Computed values

DD-RSH-CAM predicts that the Sb_Zn defect in ZnInGaO4 (R3m, rhombohedral) has a closest antimony–oxygen distance, charge state +3 of 1.88 angstrom, an off-center displacement of Sb (charge state +3) of 0.12 angstrom, a closest antimony–oxygen distance, charge state +1 of 2.07 angstrom and an off-center displacement of Sb (charge state +1) of 0.06 angstrom.
DFT (r2SCAN) predicts that the Sb_Sr defect in cubic SrTiO3 (Pm-3m, cubic) has a closest antimony–oxygen distance, charge state +3 of 2.04 angstrom, an off-center displacement of Sb (charge state +3) of 0.67 angstrom, a closest antimony–oxygen distance, charge state +1 of 2.10 angstrom and an off-center displacement of Sb (charge state +1) of 0.66 angstrom.
hybrid DFT (HSE06) gives the Sb_Zr defect in monoclinic ZrO2 a closest antimony–oxygen distance, charge state +1 of 1.96 angstrom, an off-center displacement of Sb (charge state +1) of 0.17 angstrom, a closest antimony–oxygen distance, charge state -1 of 2.04 angstrom and an off-center displacement of Sb (charge state -1) of 0.19 angstrom.
hybrid DFT (HSE06) gives the Sb_Sn defect in α-SnO a closest antimony–oxygen distance, charge state +1 of 2.08 angstrom and an off-center displacement of Sb (charge state +1) of 0.13 angstrom.